With transition-state theory on r2SCAN+rVV10, we obtain for the reaction O-H* + GaCl3 → O-GaCl2* + HCl at a full inhibitor layer of aniline (bound by aniline + OH* → C6H6N* + H2O; 4.2 per nm²), less one molecule per cell, on OH-terminated amorphous HfO2 (6.7 OH nm⁻²) (lateral cell area 1.19 nm², under 10 Pa of gas) (remark: not checked against measurements; one patch of a glass that a learned potential made; with estimated vibrations) a Arrhenius activation energy of the reaction from the adsorbed state (250 °C) of 0.57 eV, a log10 of the prefactor of the reaction from the adsorbed state in s⁻¹ (250 °C) of 13.1, a log10 of the rate constant of the reaction from the adsorbed state in s⁻¹ (250 °C) of 7.6, a log10 of the reverse rate constant in s⁻¹ (250 °C) of 9.0, a Arrhenius activation energy of desorption of the gaseous product (250 °C) of 0.32 eV and a log10 of the prefactor of desorption of the gaseous product in s⁻¹ (250 °C) of 16.0.